Calculated properties

Calculations on CH<sub>2</sub>* on O-precovered Mo(110), 10.7 O nm⁻² (simulation cell of 1.12 nm² in the surface plane) with rev-vdW-DF2 (remark: the layer has a lower arrangement that the search missed) yield a d<sub>min</sub>(C–Mo), adsorbate C to surface Mo of 2.19 Å and a max. C-H bond length (adsorbate) of 1.12 Å.